| Compound | Symmetry | System | Theory | Remark | Theoretical band gap [eV] | measured |
|---|---|---|---|---|---|---|
| strontium platinum zinc silicide SrPtZnSi2 | F222, No. 22 | - | HSE06 | - | 0.0 | - |
| Li2ThGeSe2S2 | P2/m | - | DD-r2SCANH | - | 1.7 | - |
| zirconium sulfide ZrS | P4/nmm, No. 129 | - | optB88-vdW | - | 0.0 | ZrS (NaCl type, Fm-3m): band gap 0 eV (a metal, no gap) |
| potassium barium antimonide KBaSb | F-43m, No. 216 | - | N12-SX | - | 1.8 | - |
| In2Ga4NP4As | P1, No. 1 | (100) biaxial strain, ε = +0.5% | HSE06 | - | 1.0 | - |
| In3Al5P6As2 | R3m, No. 160 | - | HSE06 | - | 1.4 | - |
| Ag-Zr-Zn compound AgZrZn2 | Amm2, No. 38 | - | HSEsol | - | 0.0 | - |
| CaPtGe | Imm2 | at 4.5 GPa | r2SCAN+SOC | - | 0.0 | - |
| Ti2TaS5Se | P3m1, No. 156 | at p = 6 GPa | MS1 | - | 0.0 | - |
| rubidium sodium lithium phosphide RbNaLiP | R3m, No. 160 | constrained to the RbNaLiAs lattice | HSE06 | - | 0.6 | - |
| In2AlGaAs2Sb2 | Pm, No. 6 | (001) biaxial strain, ε = -1.5% | QSGW | - | 0.7 | - |
| Co-Pd-Cu compound CoPdCu | Imm2, No. 44 | - | HSE06 | doubtful: it relaxed to a cell whose proportions differ from the given one's by over 8% | 0.0 | - |